Computed values

At the DFT (r2SCAN) level, an In atom (with a share of the trapped electrons; neighbours O at 2.12, 2.26, 2.29 and 2.48 Å; nearest metal In at 2.89 Å; 1.85 Å from the defect) at an O vacancy (charge 0; the missing O was bonded to 2 In and 1 Ga; nearest metals In at 1.9 Å, In at 2.0 Å, Ga at 2.9 Å, Zn at 3.9 Å and Zn at 4.0 Å) in low-density amorphous structure of InGaZnO4 at 5.53 grams per cubic centimetre (remark: a learned potential made the glass) shows a Δns in the atomic sphere relative to the same atom without the defect of 0.15.